Computed values

HSE06 with spin-orbit coupling where it matters, averaged at 300 K, over all directions predicts that defect chalcopyrite HgAl₂Te₄ has a mean hole mass in HSE06 of 0.58 mₑ.
r2SCAN+U predicts that the (010) surface plane of columbite-type NiV₂O₆ (Pbcn) has a surface energy of 0.7 J/m².
r2SCAN+DMFT at 600 K with no U on the anions gives Ni₂MnIrO₈ (Cmmm) (double counting: following, kelvin: 600, wavelength: 248) a paramagnet's gap in DMFT's optics of 0.0 eV, a reflectance at 248 nm by DMFT of 27 %, an absorption coefficient at 248 nm by DMFT of 69.9 per μm, a solar absorptance of a metal's flat surface by DMFT of 53 % and a daylight transmittance of a metal's 10 nm film by DMFT of 36 %.
DFT (r2SCAN) predicts that LaIrGa₆ (P4/mmm) has a root-mean-square Fermi velocity of 7.21 10⁵ m/s, a plasma frequency along a of 5.22 eV, a plasma frequency along b of 5.22 eV and a plasma frequency along c of 4.20 eV.
HSEsol gives TlPbBr₃ (Cmcm) a calculated band gap of 3.0 eV.
DFT-PBEsol gives LaPd₅ (P6/mmm) a phonon-limited resistivity at 300 K of 38 μΩ cm.
DFT (r2SCAN) predicts that Ni₁₃Zn₃ (Amm2) has a density of 9.13 g/cm³, an energy above competing phases of 29 meV/atom, a cohesive energy of 4.12 eV/atom and a states at Fermi level of 1.02 per eV per atom.
DFT-PBEsol gives Fe₂Ge (P6̄2m) a mean spin polarisation of a current that phonons alone scatter of 86 %, a largest spin polarisation along any direction of a current that phonons alone scatter of 88 %, a size of the mean spin polarisation of a current that phonons alone scatter of 86 % and a phonon-limited resistivity at 300 K along the best direction of 18.09 μΩ cm.
DFT (r2SCAN) predicts that Y₄MnGa₁₂ (Im3̄m) has a density of 6.57 g/cm³, an energy above competing phases of 18 meV/atom, a cohesive energy of 3.74 eV/atom and a states at Fermi level of 0.26 per eV per atom.
Boltzmann transport with scattering in proportion to the density of states (r2SCAN's bands fitted to HSE06's, with spin-orbit coupling) predicts that InSbSe₄ (P2/m) (temperature: 900, bands: hse06) has a Seebeck coefficient without doping at 900 K, with scattering in proportion to the density of states of -133 μV/K.
AMSET without the carriers' screening of phonons (r2SCAN's bands fitted to HSE06's, with spin-orbit coupling) predicts that CdAlSbSe (R3m) has a share of polar phonons in the pure crystal's scattering of holes at 600 K of 92 %, a ratio of the best axis's peak power factor with holes at 600 K by AMSET to the worst axis's at that doping of 9.9, a peak power factor with holes at 600 K by AMSET along the best axis of 9.9 μW/(cm K²), a conductivity with 10¹⁹ holes per cm³ at 600 K by AMSET of 68 S/cm and a mobility with 10¹⁹ holes per cm³ at 600 K by AMSET of 42 cm²/(V s).
r2SCAN, from the elastic constants predicts that LiYF4 (I41/a) has a longitudinal sound speed of a polycrystal of 5.75 km/s, a shear sound speed of a polycrystal of 2.90 km/s and a Debye temperature from the elastic constants of 421 K.
phonons at Γ and the response to a field (r2SCAN) gives Cu₃NbTe₂Se₂ (Cmm2) a static permittivity, as AMSET was given it of 8.3 and a polar phonon's effective energy of 23 meV.
r2SCAN+U predicts that Li4Mn3Ti5O16 (Cm) has a formation energy of -2.8 eV per atom.
DFT (r2SCAN) predicts that Ca₃ZnGe₃ (C2/m) has a density of 4.19 g/cm³, an energy above competing phases of 29 meV/atom, a cohesive energy of 3.44 eV/atom and a states at Fermi level of 0.21 per eV per atom.
HSE06+D3 predicts that SmPt₃H₃ (P6₃/mmc) has a volume of 11 Å³ per atom.